DFT results

Task: estimate the DFT (LDA) result for barium antimonate (P-31m).
Answer: formation energy per atom -2.23 eV atom⁻¹